Calculated properties

CdPTe3 (C2/m, #12) was studied in PBEsol+D3(BJ) (remark: doubtful: the gap is so narrow that the bands may be inverted), where its hole mass (harmonic mean over directions) equals 0.397 m_e. Pt2CsSe3 (R-3m, #166) (-0.5% biaxial strain in the (0001) plane) was studied in PBE, where its hole mass (harmonic mean over directions) equals 1.263 m_e. ScGe2SbTe5 (P3m1, #156) (-0.75% biaxial strain in the (0001) plane) was studied in GLLB-SC, where its hole mass (harmonic mean over directions) equals 0.131 m_e. Within PBE, geikielite (TiMgO3) (R-3, #148) (-2% biaxial strain in the (0001) plane) (remark: doubtful) is found to have a hole mass (harmonic mean over directions) of 1.742 m_e.